Computed values

Q: What does r2SCAN give for Zr6Co23 (#225)?
A: The formation energy per atom is -0.2 eV atom⁻¹.

Q: What does r2SCAN+rVV10 give for MnGa2 (#65)?
A: The maximum local magnetic moment is 3.55 μ_B, the spontaneous magnetization is 0.00 T, the abs(P(E_F)) is 0.0 % and the lowest energy among non-FM spin configurations, referenced to FM is -32.8 meV per magnetic atom.

Task: estimate the r2SCAN result for CeCo4P2 (Cmmm).
Answer: formation energy per atom -0.6 eV atom⁻¹

Task: estimate the r2SCAN result for RbBS2 (#167).
Answer: crystal density 2.42 g/cm3, formation energy with respect to competing phases -43 meV/atom and cohesion energy 4.24 eV atom⁻¹